Ti4PtPd3Si8 (titanium platinum palladium silicide) (space group Pm) by PET-MAD-S 1.6 (machine-learned potential) → min. optical phonon freq. at Γ (imag. as negative) 56.29 cm⁻¹
W2MoS6, sheet, +2.4% uniaxial strain along a shortest lattice vector by GFN1-xTB (tight binding) → calculated minimum direct band gap 1.729 eV
intermetallic Cu7Co (space group Pmmm) by PET-OMat-S (machine-learned potential) → bulk modulus B_0 149 GPa
MnFeNi2P2 (manganese iron nickel phosphide) (space group Pmn21), uniaxial strain ε = -1% along [100] by PET-OMat-S (machine-learned potential) → E_strained − E_unstrained 0.551 meV per atom, uniaxial stress σ (positive in tension) -1.579 GPa
EuSnN2 (europium tin nitride) (space group P3m1) by MACE-MPA-0 (machine-learned potential) → modulus of rigidity (Hill average) 6.45 GPa, modulus of elasticity (Hill average) 18.75 GPa, single-crystal elastic constant C11 85.58 GPa, single-crystal elastic constant C12 67.10 GPa, single-crystal elastic constant C13 64.11 GPa, single-crystal elastic constant C33 64.95 GPa
Ba (space group Im-3m) by DFT (PBEsol) → mass density 3.926 g cm⁻³, average distance from each atom to its closest neighbor 4.226 angstrom, lattice parameter a 4.879 angstrom, mean bond length between the Ba site and its 8 nearest neighbours 4.226 angstrom; vs experiment: density = 3.66 g/cm³, a = 5.019 Å (cubic)
intermetallic TaNb2Ru3 (space group P4/mmm), ε_biax = -2.4% in the (100) plane by PW91 → electronic DOS in a window of about ±0.2 eV centered on the Fermi energy 1.078 states/eV per atom
perovskite KNiF3, ε_biax = +3% in the (001) plane by DFT (PBE) → highest Gamma-point phonon wavenumber of the calculated cell 445.7 cm⁻¹, largest on-site spin moment 1.560 μ_B, E_strained − E_unstrained 10.43 meV per atom, mean biaxial stress (tension positive) 3.902 GPa; vs experiment: unstrained KNiF3 (cubic, Pm-3m): ordered moment = 2.2 μB (for Ni, 4.2 K)